Zn2In3 [P4/mbm], (101) surface, 12.6 Å film; DFT-r2SCAN; WF 4.07 eV
TiZn$_6$ (0001) [R$\bar{3}$m], film thickness 13.8 Å; DFT-HSE06; WF 3.77 eV
Mg6Ir2Rh, (0001) film, about 8 Å thick (on the ordered crystal's own axes), with Hg for the outermost Mg; optB88-vdW; WF 4.37 eV
Sr$_2$Cu (110) [I4/mmm], film thickness 8.0 Å; mBEEF; WF 2.60 eV
dicobalt nitride (Co$_2$N) [Pnnm], (100) surface, film thickness 10.6 Å; DFT (LDA); WF 4.82 eV
Ti$_2$NiAs (001) [P2$_1$/m], film thickness 13.1 Å; SCAN+rVV10; WF 3.45 eV
InSn3Se4 [P4/mmm], (110) surface, 14.8 Å film; r2SCAN+SOC; WF 4.15 eV
Sc$_6$Zr$_2$Ag, (10$\bar{1}$0) surface slab, roughly 15 angstroms thick, using the ordered phase's crystallographic axes, outermost scandium atoms replaced by yttrium; DFT-PBEsol; WF 3.52 eV
PtNiCu3 [Imm2], (110) surface, 8.4 Å film; DFT (LDA); WF 5.45 eV
Ag$_4$In (10$\bar{1}$1) [R$\bar{3}$m], film thickness 7.7 Å; DFT (LDA); WF 4.42 eV
Sc$_3$SiSe$_2$ (010) [C2/c], film thickness 5.7 Å; DFT-HSE06; WF 3.85 eV
Ni7As2Te [I4/mmm], (100) surface, 7.6 Å film; DFT-PBEsol; WF 4.72 eV
Co4Pt5Ni [P4/mmm], (110) surface, 5.7 Å film; DFT-HSE06 (remark: doubtful: the cells may be in different spin or electronic states, so their differences needn't come from the stated change); WF 4.82 eV
BaNiGa2 [R-3m], (11-20) surface, 8.3 Å film; r2SCAN+SOC; WF 2.98 eV
TaNi$_5$ (100) [C2/m], film thickness 3.8 Å; DFT-r2SCAN; WF 4.72 eV
NaZrS$_2$ (11$\bar{2}$0) [R$\bar{3}$m], film thickness 3.6 Å; DFT-PBEsol; WF 3.45 eV